Hf(CH2)(CH3)Cp2 adsorbed on Hf/N-terminated HfN(100); rev-vdW-DF2; minimum bond length from adsorbed-species carbon to surface hafnium 2.35 angstrom; minimum bond length from adsorbed-species hydrogen to surface hafnium 2.33 angstrom; longest intra-adsorbate Hf-C bond length 2.55 angstrom; longest C-C bond length in the adsorbate 1.43 angstrom